DFT results

According to r²SCAN+rVV10, Ni2SnTe2 in P63/mmc has a volume-normalized absorption cross section of a small nanosphere in water (400–700 nm) of 17 μm²/μm³ and a volume-normalized absorption cross section of a small nanosphere in water (700–1350 nm) of 6.0 μm²/μm³. According to r²SCAN+rVV10, orthorhombic Rb₃P₁₁ in Pbcn has an effective hole mass along the crystallographic c axis of 7.3 m₀, an effective hole mass parallel to a of 12 m₀ and a hole eff. mass (b direction) of 14 m₀. According to DFT-HSE06, monoclinic Cs₆Au₂I₂Cl in C2/m has a theoretical energy gap of 0.0 eV. According to DFT-r2SCAN, orthorhombic LaScPd₄ in Cmcm has a minimum Sc–Pd interatomic distance of 2.75 angstrom, a shortest Pd–Pd distance of 2.78 angstrom and a minimum La–Pd interatomic distance of 2.92 angstrom.